* V2TiNa2Se6 in P-1: r2SCAN formation energy -1.20 eV/atom
* RuMn2Nb3 in P4/mmm: r2SCAN formation energy -0.08 eV/atom
* Mn3Sn(PO4)4 in Pm: r²SCAN+U formation energy -2.31 eV/atom
* CuCoHf in Cmcm: r2SCAN formation energy -0.18 eV/atom
* Ir5Zr in Cmmm: r2SCAN formation energy -0.47 eV/atom
* PtSr2Ba2 in P4/mmm: r2SCAN formation energy -0.44 eV/atom
* Ti3Ru2Au in P4/mmm: r2SCAN formation energy -0.64 eV/atom
* Al5Ag7Sr in Imm2: r2SCAN formation energy -0.17 eV/atom